First-principles data

compound & symmetry & system & functional & remark & result \\
\hline
La2Ag3AuSi4 & C222, No. 21 & pressurized to 4.5 GPa & BEEF-vdW & - & density of states within about 0.2 eV of the Fermi level 0.255 states/eV per atom \\
Ru2RhNiAl4 & Pmm2, No. 25 & uniaxial strain ∥ [100]: -3%, transverse dimensions constant & r²SCAN+SOC & doubtful: the average over energy may be far from the value at the Fermi level itself, and can even change the other way & density of states within about 0.2 eV of the Fermi level 0.209 states/eV per atom \\
HfZrSe3Te & P3m1 & -0.75% uniaxial strain along [1-100] & SCAN & - & density of states within about 0.2 eV of the Fermi level 0.166 states/eV per atom \\
Hf6NiGe2 & P-62m, No. 189 & - & GGA-PBEsol & - & density of states within about 0.2 eV of the Fermi level 0.891 states/eV per atom \\
Ta2WGe6 & C222, No. 21 & - & vdW-DF3-opt2 & - & density of states within about 0.2 eV of the Fermi level 0.295 states/eV per atom \\
BaCdCu2Zn & I-4m2, No. 119 & - & r²SCAN & - & density of states within about 0.2 eV of the Fermi level 0.472 states/eV per atom \\
MgHg2Sn2Se5 & R3m, No. 160 & - & HSE & - & density of states within about 0.2 eV of the Fermi level 0.126 states/eV per atom \\
NiAu4Ag & P4/mmm, No. 123 & applied [100]–[001] shear of +1.5% & DFT-LDA & - & density of states within about 0.2 eV of the Fermi level 0.418 states/eV per atom; energy relative to the unstrained cell 0.871 meV/atom; shear stress 1.189 GPa \\
WRu2Ni & P4/mmm, No. 123 & ε_[001] = -1%, uniaxial & HSE & - & density of states within about 0.2 eV of the Fermi level 0.336 states/eV per atom; mean Fermi velocity 7.119 10⁵ m/s; energy relative to the unstrained cell 1.136 meV/atom; uniaxial stress, positive in tension -2.659 GPa \\
NiCu3 & Pmmm, No. 47 & - & PBEsol+SOC & - & density of states within about 0.2 eV of the Fermi level 0.525 states/eV per atom \\
MgZrCu4 & F-43m, No. 216 & - & DFT-LDA & - & density of states within about 0.2 eV of the Fermi level 0.451 states/eV per atom \\
SrCaN4 & C2, No. 5 & uniaxial strain ∥ [010]: +2%, transverse dimensions constant & WC & - & density of states within about 0.2 eV of the Fermi level 0.451 states/eV per atom; energy relative to the unstrained cell 1.923 meV/atom; uniaxial stress, positive in tension 2.030 GPa \\
PbZn4S4Te & R3m, No. 160 & - & DFT-LDA & - & density of states within about 0.2 eV of the Fermi level 0.143 states/eV per atom \\
WAs2 & C2/m & +0.5% biaxial strain in the (001) plane & SCAN & - & density of states within about 0.2 eV of the Fermi level 0.355 states/eV per atom \\
BaCuSi & P-6m2 & - & optB88-vdW & - & density of states within about 0.2 eV of the Fermi level 0.807 states/eV per atom; mean Fermi velocity 3.542 10⁵ m/s \\
LaPdSi & I41md, No. 109 & ε_[110] = +1.5%, uniaxial & r²SCAN+SOC & - & density of states within about 0.2 eV of the Fermi level 0.581 states/eV per atom; energy relative to the unstrained cell 1.309 meV/atom; uniaxial stress, positive in tension 1.278 GPa \\
V8Rh & I4/mmm, No. 139 & - & r²SCAN+SOC & - & density of states within about 0.2 eV of the Fermi level 1.115 states/eV per atom \\
Ir7Rh & Fm-3m, No. 225 & - & HSE12s+SOC & - & density of states within about 0.2 eV of the Fermi level 0.769 states/eV per atom \\
Pt3AuZn4 & P4/mmm & - & DFT-LDA & - & density of states within about 0.2 eV of the Fermi level 0.236 states/eV per atom \\
BaMg2AgAu & I4mm, No. 107 & - & vdW-DF & - & density of states within about 0.2 eV of the Fermi level 0.486 states/eV per atom \\
Pt2Mo-type MoNi2 & - & (001)-plane biaxial strain: -4.5%, cell clamped out of plane & r²SCAN & - & density of states within about 0.2 eV of the Fermi level 0.587 states/eV per atom; mean Fermi velocity 4.291 10⁵ m/s; energy relative to the unstrained cell 101.2 meV/atom; mean in-plane stress, positive in tension -33.43 GPa \\
ZrMoSe3Te & P3m1, No. 156 & applied [1-100]–[0001] shear of +4.5% & MS2 & - & density of states within about 0.2 eV of the Fermi level 0.319 states/eV per atom \\
SrRu2S4O2 & C2 & +1% biaxial strain in the (001) plane & AM05 & - & density of states within about 0.2 eV of the Fermi level 0.488 states/eV per atom \\
VTiSiC3 & P3m1, No. 156 & pressurized to 3 GPa & DFT-LDA & - & density of states within about 0.2 eV of the Fermi level 0.436 states/eV per atom \\
diyttrium carbide & Cmcm, No. 63 & - & SOGGA & - & density of states within about 0.2 eV of the Fermi level 0.913 states/eV per atom; energy relative to the R-3m structure 92.05 meV/atom \\
CaNiAuSi2 & I-4m2, No. 119 & - & HSE12s & - & density of states within about 0.2 eV of the Fermi level 0.363 states/eV per atom; shear modulus (Hill average) 47.48 GPa; Young's modulus (Hill average) 124.3 GPa; elastic constant C11 175.9 GPa; elastic constant C12 50.65 GPa; elastic constant C13 85.62 GPa \\
cobalt distannide & Fm-3m, No. 225 & (001)-plane biaxial strain: +1%, cell clamped out of plane & r²SCAN+rVV10+SOC & - & density of states within about 0.2 eV of the Fermi level 0.555 states/eV per atom; mean Fermi velocity 5.754 10⁵ m/s; energy relative to the unstrained cell 2.869 meV/atom; mean in-plane stress, positive in tension 2.420 GPa \\
Sc2ZrAlC & P4/mmm, No. 123 & - & r²SCAN & - & density of states within about 0.2 eV of the Fermi level 0.379 states/eV per atom; Drude plasma energy (mean over directions) 3.215 eV; Drude plasma energy (in the basal plane) 2.988 eV; Drude plasma energy (along c) 3.627 eV; resistivity times mean free path, ρλ (mean over directions) 20.73 10⁻¹⁶ Ω m²; resistivity times mean free path, ρλ (in the basal plane) 23.95 10⁻¹⁶ Ω m² \\
L12 VPd3 & - & ε_[111] = +0.75%, uniaxial & r²SCAN & not the ground state & density of states within about 0.2 eV of the Fermi level 0.872 states/eV per atom; mean Fermi velocity 2.928 10⁵ m/s; spin polarisation near the Fermi level 60.37 %; largest spin moment on one atom 1.707 μB; energy relative to the unstrained cell 0.788 meV/atom; uniaxial stress, positive in tension 2.112 GPa \\
AlHf4N4 & I4/m, No. 87 & pressurized to 16 GPa & DFT-LDA & - & density of states within about 0.2 eV of the Fermi level 0.391 states/eV per atom \\
Ti3TaC2As2 & P3m1 & - & HSEsol+SOC & - & density of states within about 0.2 eV of the Fermi level 0.364 states/eV per atom \\
MgLu2Ag & Fm-3m, No. 225 & - & AM05 & - & density of states within about 0.2 eV of the Fermi level 0.840 states/eV per atom; mean Fermi velocity 3.775 10⁵ m/s \\